First-principles data

Formula	Case	Functional	Remark	Bader charge on the reacting Al atom in the transition state [e]	Bader charge on the reacting F atom in the transition state [e]	Bader charge on the reacting Mo atom in the transition state [e]	Bader charge on the reacting O atom in the transition state [e]
amorphous Al2O3 slab terminated by 7.2 F per nm²	reaction F* + MoOCl4 → MoOFCl4* (bound by one of its O in the place of that F), 1.11 nm² surface unit cell	r2SCAN+rVV10	one patch of a glass that a learned potential made; the slab has a lower form	2.59	-0.75	2.53	-1.03